* diamond (C), point defect Pt_{i}: r²SCAN nearest-neighbour distance dNN of Pt (neighbour: C), charge +2 1.82 Å, nearest-neighbour distance dNN of Pt (neighbour: C), charge +1 1.82 Å, nearest-neighbour distance dNN of Pt (neighbour: C), charge 0 1.81 Å, nearest-neighbour distance dNN of Pt (neighbour: C), charge -1 1.83 Å